Compound & Case & Theory & Remark & Result \\
\hline
O-covered NiAl(110) at a coverage of 17.3 O atoms/nm², starting from the clean surface & reaction O(g) → O(surface), 0.92 nm² slab cell & rev-vdW-DF2//r²SCAN+rVV10 & r2SCAN+rVV10 missed its lab check; a rebuilt layer, which a real surface needn't reach; r2SCAN+rVV10's magnetism here may be an artefact & mean reaction energy (from zero up to this coverage) -7.15 eV \\
hexagonal GaN & niobium incorporated on the gallium sublattice (NbGa), total magnetic moment 0 μB for q = +2 and 1 μB for q = +1 & r²SCAN & such values missed their lab check & emission width at 0 K (hole capture at charge +1) 0.43 eV \\